Computed values

DFT (PBE) gives Fe7Si4 (P-6m2) a D_calc of 6.394 g/cm^3, an average nearest-neighbour interatomic distance of 2.317 Å, a lattice parameter a of 3.936 Å, a unit-cell parameter c of 9.742 Å and a d_avg (Si site to first-shell neighbours) of 2.485 Å.

DFT (PBEsol) predicts that Al2GaBAs4 (Cm) has a D_calc of 4.423 g/cm^3, an average nearest-neighbour interatomic distance of 2.274 Å, a lattice parameter a of 14.27 Å, a unit cell dimension b of 3.832 Å, a unit-cell parameter c of 6.693 Å and a conventional-cell β of 117.0 degrees.

DFT (PBEsol) gives VHf (P-6m2) a D_calc of 10.75 g/cm^3, an average nearest-neighbour interatomic distance of 2.838 Å, a lattice parameter a of 3.023 Å, a unit-cell parameter c of 4.476 Å and a mean distance between the vanadium site and the 12 closest atoms of 2.931 Å.

DFT (PBE) predicts that ordered In0.5Sc0.25Al0.25N (Cm) has a D_calc of 5.217 g/cm^3, an average nearest-neighbour interatomic distance of 2.026 Å, a lattice parameter a of 12.56 Å, a unit cell dimension b of 3.435 Å, a unit-cell parameter c of 5.963 Å and a conventional-cell β of 117.8 degrees.

DFT (PBEsol) predicts that ordered PtSSe0.25Te0.75 (R3m) has a D_calc of 7.910 g/cm^3, an average nearest-neighbour interatomic distance of 2.458 Å, a lattice parameter a of 7.346 Å, a unit-cell parameter c of 18.47 Å and a d_avg (Pt site to first-shell neighbours) of 2.485 Å.

DFT (PBEsol) predicts that ZnCuO2 (P3m1) has a D_calc of 5.813 g/cm^3, an average nearest-neighbour interatomic distance of 1.947 Å, a lattice parameter a of 3.180 Å, a unit-cell parameter c of 15.74 Å and a mean distance between the copper site and the 4 closest atoms of 1.947 Å.

When unstrained WO3 (α) is measured, the density is 7.29 g/cm³ (theoretical (fully dense) density). r2SCAN meta-GGA predicts that ReO3-type WO3 (+1.6% biaxial strain in the (001) plane) has a D_calc of 6.771 g/cm^3, an average nearest-neighbour interatomic distance of 1.917 Å, a shortest W–neighbor distance in the first coordination shell of 1.899 Å, a largest W–ligand distance in the first coordination shell of 1.934 Å and an ε⊥ (normal to the (001) plane) of -0.241 %.

DFT (PBE) predicts that CuAu-ordered GaP0.5As0.5 has a D_calc of 4.581 g/cm^3, an average nearest-neighbour interatomic distance of 2.421 Å, a lattice parameter a of 3.977 Å, a unit-cell parameter c of 5.624 Å and a mean distance between the gallium site and the 4 closest atoms of 2.436 Å.

In the lab, ZrSi (phase not stated) shows a density of 5.56 g/cm³ (X-ray). DFT (PBEsol) gives ZrSi (Pm-3m) a D_calc of 5.607 g/cm^3, an average nearest-neighbour interatomic distance of 2.842 Å, a lattice parameter a of 3.281 Å and a closest interatomic contact involving zirconium of 2.842 Å.

DFT (PBE) gives PbGaCr6 (Pm-3) a D_calc of 9.088 g/cm^3, an average nearest-neighbour interatomic distance of 2.239 Å, a lattice parameter a of 4.756 Å and a d_avg (Cr site to first-shell neighbours) of 2.098 Å.

In the lab, Hf0.5Ti0.5O2 (Pbcn) shows a density of 7.21 g/cm³. DFT (PBEsol) gives ordered Hf0.5Ti0.5O2 (P6_3) a D_calc of 2.988 g/cm^3, an average nearest-neighbour interatomic distance of 1.827 Å, a lattice parameter a of 6.114 Å, a unit-cell parameter c of 9.968 Å and a mean distance between the hafnium site and the 4 closest atoms of 1.937 Å.

DFT (PBE) gives ordered Ta0.5Nb0.5W (C2/c) a D_calc of 15.71 g/cm^3, an average nearest-neighbour interatomic distance of 2.791 Å, a lattice parameter a of 6.477 Å, a unit cell dimension b of 9.148 Å, a unit-cell parameter c of 5.581 Å and a conventional-cell β of 124.9 degrees.